Tl4ZrS4 (C2/m), O-for-S substitution (O(S)) (2-fold site), 1 in 12 / r²SCAN+rVV10 / substitution energy: -1.76 eV
B1 MgSe, Ge-for-Se substitution (Ge(Se)), 1 in 27 / r²SCAN / lattice constant a: 5.480 Å / mean distance from the doped site to its 6 nearest neighbours: 2.778 Å / change in volume per atom: 0.413 %